First-principles data

PBEsol on HSE06 geometries predicts that a nearest-neighbor Zr_Hf–Y_Hf pair in monoclinic HfO2 [P2_1/c] (charge +1, spin 1, about C1 symmetry, nucleus: O with 2 Hf at 2.10 to 2.12 Å, 1 Y at 2.25 Å and 1 O at 2.27 Å, 2.65 Å from the atom with the most spin) has a ¹⁷O isotropic hyperfine coupling constant of -19.6 MHz, a ¹⁷O dipolar hyperfine coupling T (A∥ = a_iso + 2T) of -31.2 MHz, a ¹⁷O quadrupolar coupling constant C_Q of -7.22 MHz and a Voronoi spin population of the atom of 0.414 electrons.
r²SCAN ΔSCF gives an O atom (bonded to 4 Hf at 2.15 to 2.74 Å; 2.0 Å from the defect's centre; 3.9 Å into the monoclinic HfO2(010) from the electrode's outer plane) at an O vacancy (4.4 Å into the monoclinic HfO2(010) from the electrode's outer plane) in a stack of m-HfO2(010) sandwiched by W(110) electrodes (remark: atoms' shifts narrowly missed their lab check; one small model of the interface; a lower structure may be missing; the shift's zero is unsure by a few tenths of an eV) an O 1s core-level binding-energy shift ΔE_B from the mean peak position 3 to 5.5 Å from the metal in monoclinic HfO2(010) with the defect absent of 0.42 eV.
HSE06//r²SCAN+rVV10 gives Ge(111), with one Cl on each top Ge atom, after adsorbing 6.4 Cl per nm² (1.25 nm² cell) (remark: a rebuilt layer, which a real surface needn't reach; r2SCAN+rVV10 missed its lab check on level shifts) a valence-band maximum (VBM) of the upper half-slab on the absolute vacuum scale of -6.64 eV and a conduction band edge of the slab's upper half on the absolute (vacuum) scale of -5.40 eV.
r²SCAN+rVV10//rev-vdW-DF2 predicts that the reaction AlH2(MeCp)* → AlH2* + (MeCp)* on Al-terminated D023-ZrAl3(110) (remark: the same calculation in rev-vdW-DF2 missed its lab check) has an activation energy from the adsorbed reactant of 0.68 eV and an apparent activation energy relative to the gas-phase reactant of -2.07 eV.
HSE06-D3(BJ)//r²SCAN+rVV10 predicts that the reaction O-GaMe2* + iPrOH → O-GaMe(OiPr)* + CH4 (co-reactant's ligand exchange; following O-H* + GaMe3 → O-GaMe2* + CH4; the grafted Ga is bonded to one O and one OH of the surface) on α-cristobalite SiO2(101) with a single-silanol surface concentration of 4.9 × 10¹⁴ cm⁻² (1.63 nm² surface cell) has a vacuum-referenced LUMO level of the slab after the step and desorption of any gaseous product of -1.06 eV.
r2SCAN gives an O atom (bonded to 1 In and 2 Ga; 3.91 Å from the defect) at an O vacancy (charge 0; the missing O was bonded to 1 In and 2 Ga; nearest metals Ga at 1.5 Å, In at 1.8 Å, Ga at 2.3 Å, Ga at 3.2 Å and Ga at 3.4 Å) in amorphous In-Ga oxide (In:Ga = 1:5) (remark: not checked against measurements; a learned potential made the glass; with the core hole its sign may differ) an initial-state O 1s core-level binding energy shift relative to the O average in the defect-free film of 0.10 eV and an O 1s binding energy shift in the initial-state approximation, relative to the same atom without the defect of -0.03 eV.
HSE06 predicts that a silicon monovacancy near the interface of Si2N2O with the (001) face of silicon (3.5 Å from interface 2 into the Si, bonded to 4 Si atoms) (remark: one site in one model; a nearby site is lower; a lower state of another sort isn't counted; includes a wider rearrangement of the stack; the carrier is trapped on other atoms nearby; not converged with the cell's size; this method missed its lab check) has an effective Hubbard correlation energy U of the defect at charge -1 of 0.13 eV.
rev-vdW-DF2 on r²SCAN+rVV10 geometries predicts that lone lead atom on a free-standing one-layer 1T-PtS2 membrane with one missing S atom in the top face (remark: the same calculation in r2SCAN+rVV10 missed its lab check; may not be converged) has a penetration transition-state energy vs. free atom of -0.85 eV and an E_TS for penetration vs. adatom on the pristine sheet of 0.88 eV.
PBEsol on HSE06 geometries gives a nearest-neighbor N_i–Y_Al pair in 2H-AlN (charge +2, spin 1/2, about C1 symmetry, nucleus: Al with 5 N at 1.86 to 2.14 Å and 2 Al at 2.61 to 2.62 Å, 1.88 Å from the atom with the most spin) (remark: the isotropic part lacks core polarization) an isotropic component of the aluminum-27 hyperfine interaction of 8.43 MHz and a ²⁷Al anisotropic hyperfine constant b (A∥ = a + 2b) of 3.89 MHz.
r2SCAN gives a nearest-neighbor V_Ga–O_As pair in cubic GaAs (charge -2, C3v symmetry, local vibrational mode: the only one, 2-fold degenerate) (remark: the cell may be too small) a fraction of the mode's kinetic energy localized on the defect's O atom of 0.92, a kinetic energy fraction of the mode localised on the largest contributor of the 3 Ga neighbours at 2.01 Å from the defect O of 0.02, a mode KE fraction on one Ga at 2.01 Å from defect O (2nd highest of 3 values) of 0.02 and a 3rd highest kinetic energy distribution (KED) fraction among the 3 gallium atoms 2.01 Å from the defect's oxygen of 0.02.
PBEsol predicts that the band of the bend of SiH bonded to Ge and two Si (2 modes per cell) beside the reacting site before the step SiH4(g) → SiH3* + H* (at two bonded surface atoms (bare Ge and bare Ge)) on otherwise H-covered Si(110) (1.3 nm² cell) (remark: not checked against measurements; rough, from few k-points) has an in-plane infrared intensity I_x + I_y per cell of 510 km/mol.
PBEsol on r²SCAN geometries predicts that K diffusion by exchange with a vacancy in MoSi2 [I4/mmm] (Si sublattice, paired with V_Si, rich limits at the elemental references or the onset of spontaneous vacancy formation, other compounds not considered) (remark: the same calculation in r2SCAN missed its lab check; may not be converged with the cell's size; diffusion in real samples may be far faster) has a Mo-rich activation energy for diffusion via equilibrium vacancies of 1.99 eV and a Si-rich activation energy for diffusion via equilibrium vacancies of 2.90 eV.
r2SCAN predicts that Bi at the Σ5 (001) twist boundary in face-centred cubic Cu (solute coverage of one atom per 0.64 nm²) (remark: this method missed its lab check) has a minimum segregation energy over all sites, relative to a substitutional site in bulk Cu (negative if bound) of -1.09 eV.
HISS gives a regular O atom (as a self-trapping site) near the interface of amorphous Al2O3 on amorphous InGa3Zn2O8 (3.8 Å into the amorphous Al2O3 from interface 2, at a site bonded to 2 Al, Fermi level at the VBM of amorphous InGa3Zn2O8) (remark: one site in one model; not checked against measurements) a ΔE_f for charge +1 relative to the neutral site as built of -1.51 eV and a ΔE_f for charge 0 relative to the neutral site as built of 0.00 eV.
optB88-vdW//rev-vdW-DF2 predicts that the reaction Rh(EtCp)(CO)2* → Rh(CO)2* + (EtCp)* on Rh(111) precovered with 1.3 (EtCp) per nm² (1.57 nm² surface supercell) (remark: the same calculation in rev-vdW-DF2 missed its lab check on clean surfaces' barriers; only an estimate, as no saddle converged; the clean surface's value is doubtful) has a coverage-induced shift of the transition-state energy from its clean-surface value, both relative to the gas phase of 0.63 eV.
ωB97M-V//ωB97X-D3(BJ) predicts that an intermediate of the gas-phase ligand exchange NiCp(NO) + Al(CH3)3 → Ni(CH3)(NO) + Al(CH3)2Cp (on the singlet surface, new bonds made with the old ones still present) (remark: not checked against measurements; spin-contaminated) has a H_rel (298 K, separated reactants as zero) of -0.4 kJ/mol.
r²SCAN-D4//rev-vdW-DF2 predicts that solid Ti(OCH2tBu)2(C6H6NO)2 (C6H6NO has SMILES [O-]Cc1ccccn1) (molecular crystal, space group Cc, 2 formula units per primitive cell) (remark: the same calculation in rev-vdW-DF2 missed its lab check on differences between like compounds) has an electronic energy change on sublimation (no vibrational terms) of 166.4 kJ/mol, a molar enthalpy of sublimation at T = 298 K, taken as the electronic sublimation energy minus 2RT of 161.4 kJ/mol and a D4 contribution to ΔE_sub (static) of 96.6 kJ/mol.
HISS gives Tc on In's site in bixbyite In2O3 [Ia-3] (on the In site with 6 O neighbours at a mean 2.18 Å, net spin 2 μB at charge +2 and 3 μB at charge +1, in a metastable form at charge +2) (remark: the host also self-traps holes; from an extrapolated curve; such barriers missed their lab check, and real ones can be far lower) a classical hole capture barrier at charge +1 from the configuration coordinate diagram of 0.00 eV.
HISS predicts that interstitial Ta in α-Al2O3 [R-3c] (net spin 2 μB at charge -1 and 1 μB at charge -2, in a metastable form at charge -1) (remark: one charge is never the lowest (negative U); such values missed their lab check) has a Franck–Condon shift d_FC in charge state -1, from the geometry of charge state -2 of 1.27 eV, a Huang–Rhys factor S for relaxation in charge state -1 from the geometry of charge state -2 of 24, an effective phonon energy ħΩ in charge state -1, along the -1/-2 configuration coordinate of 42 meV, a Franck–Condon shift d_FC in charge state -2, from the geometry of charge state -1 of 1.24 eV, a Huang–Rhys factor S for relaxation in charge state -2 from the geometry of charge state -1 of 24 and an effective phonon energy ħΩ in charge state -2, along the -1/-2 configuration coordinate of 41 meV.
rev-vdW-DF2 gives the reaction 7 HfSi(s) + SiH3N(CH3)2(g) → 4 HfSi2(s) + 2 HfC(s) + HfN(s) + 9/2 H2(g) (remark: not checked against measurements) a reaction energy from total electronic energies of -2.28 eV, a ΔG at 200 °C with each gas at 1 bar of -4.82 eV, a ΔG at 300 °C with each gas at 1 bar of -5.18 eV and a ΔG at 400 °C with each gas at 1 bar of -5.56 eV.
r²SCAN on HSE06 geometries predicts that the Sn_Y defect in bixbyite Y2O3 (S = 1/2 center of charge -2 and roughly C3 symmetry, on the Y site coordinated by 6 O at 2.28 Å on average) (remark: this charge is never the stable one) has a total oxygen spin population of 0.38 electrons, a total tin spin population of 0.42 electrons and a total yttrium spin population of 0.20 electrons.
r2SCAN gives a Zn atom (bonded to 4 O; to 3 O without the defect; 3.98 Å from the defect) at an O vacancy (charge 0; the missing O was bonded to 1 Ga and 3 Zn; nearest metals Zn at 1.6 Å, Ga at 1.6 Å, Zn at 2.4 Å, Zn at 2.4 Å and Ga at 3.2 Å) in amorphous GaZnO_x (Ga/Zn = 1/5) (remark: such values missed their lab check; a learned potential made the glass) a zinc-67 quadrupolar coupling C_Q of -39.6 MHz and an asymmetry η_Q of the quadrupole coupling tensor of 0.74.
LAK on r²SCAN geometries gives an In atom (bonded to 6 O; 3.54 Å from the defect) at interstitial H (charge -1; as a hydroxyl; nearest metals Zn at 2.5 Å, In at 2.5 Å, In at 2.7 Å, In at 2.8 Å and In at 3.0 Å) in amorphous indium gallium zinc oxide with an atomic ratio of In:Ga:Zn = 4:1:1 (remark: such values missed their lab check, which had only other elements; a learned potential made the glass; metals trap two of the electrons, and in HSE06 such forms are almost never as stable as charge +1; includes a lasting rearrangement of the glass) a ¹¹⁵In quadrupolar coupling constant C_Q of 69 MHz.
RPBE//rev-vdW-DF2 gives the reaction Al(C2H5)3Cl* + RuCl(CO)3* → Al(C2H5)2Cl* + Ru(C2H5)Cl(CO)3* on Al/Ru-terminated RuAl(110) (remark: a bond is so stretched that an adsorbate may be little more than its pieces; a lower path, on which other bonds change too, may exist; the barrier may be far too high, as the path may not begin at the reactant's lowest pose; only an estimate, as no saddle converged) a reaction barrier referenced to the separately adsorbed reactants of 2.27 eV.
r²SCAN+rVV10 gives the reaction Si-O + HBr → Si-Br + H-O of one molecule with one Si-O bond in amorphous MgSiO3 (at one 1.73 Å bond picked as typical, with the attacked Si bonded to 4 O, and the leaving O to 2 Si and 1 Mg at angles of 120° and 132° to the bond, in the product) (remark: a learned potential made the glass; other bonds change too; the molecule falls apart with no barrier) an internuclear distance r between the attacked silicon and the leaving oxygen of 3.22 Å, a distance from the molecule-derived Br to the attacked Si site of 2.29 Å, a distance of the transferred hydrogen atom from the molecule's bromine atom of 1.98 Å and an internuclear distance r from the migrating H to the leaving-group O of 0.97 Å.
RPBE gives Ni at the coincidence-lattice interface between Ir(111) and Si-terminated 3C-SiC(111) (one impurity atom per 0.77 nm², near-coincidence match of 4:3 surface cells, in-plane rotation 30°, misfit accommodated by straining SiC 1.9% and 1.9%) (remark: the same calculation in r2SCAN missed its lab check; an idealized interface, with no sites tried inside the SiC; the conductor would break within itself first) a Δ(2γ_int) per solute atom in the Rice-Wang model, solute on the Ir fracture surface (negative = embrittling) of 0.13 eV.
r²SCAN+rVV10 on rev-vdW-DF2 geometries gives an ordered monolayer of the phosphonic acid C6H7O3P (R-PO(OH)2 → RPO3H* + H*, R = phenyl, H* on a surface anion) on bare GeO2(110) in the rutile structure (packing density 3.74 molecules/nm², 2 per supercell) (remark: not checked against measurements; sensitive to the slab's thickness; a proton has passed between the heads, so the equation gives their average form) a monolayer formation energy per molecule from the uncoated substrate and the vapor (negative values favorable) of -3.27 eV.
r2SCAN predicts that Ca-substituted wurtzite ZnO (8.33% cation-site substitution) ((0001) layer under equibiaxial strain of +3%, one Zn44Ca4O48 special quasi-random cell, domain-wall-free polarity inversion through the h-BN-like layered structure) (remark: the same calculation in r2SCAN+rVV10 missed its lab check; real films switch at far lower fields) has an intrinsic coercive field from max. dE/dP along the path, forward switching of 14.0 MV/cm and an E_c (intrinsic, max. path slope, backward) of 14.0 MV/cm.
RPBE ΔSCF on r²SCAN+rVV10 geometries predicts that an N atom (bonded to 2 C, and to Al of the surface; one of 2 alike) of intact adsorbed Sn(NMe2)4 on pristine aluminum (111) substrate (coverage 0.91 × 10¹⁴ cm⁻²) (remark: its lab check passed, but had no case like this; partly dissociated, with a bond stretched by over 18%; at best metastable, as a reacted form is lower) has a N 1s binding energy (referenced to the Fermi level, calibrated to one measured line) of 397.99 eV.
PBEsol on rescaled r²SCAN geometries predicts that Br migration by the interstitial mechanism in Ti2N [P42/mnm] (remark: not checked against measurements; the small cell strains the saddle, raising its energy) has a diffusion barrier along [001] without ZPE correction of 0.10 eV and an E_m along [001] (incl. r2SCAN ZPE) of 0.09 eV.
PBEsol ΔSCF on r²SCAN+rVV10 geometries predicts that a Ru atom (in C7H9Ru; bonded to 5 C, and to 3 Ru of the surface) of the adsorbed product of the step Ru(EtCp)2 → Ru(EtCp)* + EtCp* on pristine ruthenium (0001) substrate (coverage 0.99 × 10¹⁴ cm⁻²) (remark: not checked against measurements; the product may have lower forms; less sure for a transition metal in a compound) has a core-level Ru 3d5/2 binding-energy shift (relative to Ru bonded to 10 C in gaseous Ru(EtCp)2, after adding the adsorbate-free surface's work function) of -0.50 eV.
HSE06 on r²SCAN+rVV10 geometries predicts that Si-doped monoclinic Hf0.5Zr0.5O2 (P21/c) with 3.12% of cation sites doped and uncompensated O vacancies on 3.12% of O sites (no applied stress, one SQS realization with cell contents Zr16Hf15SiO62) (remark: not checked against measurements) has a relative energy with respect to the ferroelectric Pca2_1 phase of -46.2 meV per formula unit.